Computed values

Compound & Symmetry & Theory & Result \\
\hline
Ba2AlSbO6 & Fm-3m & r2SCAN, averaged at 300 K & ⟨mh*⟩ 1.81 m0 \\
NaAuTe & Pnma & DFT (r2SCAN) & formation energy per atom -0.61 eV per atom \\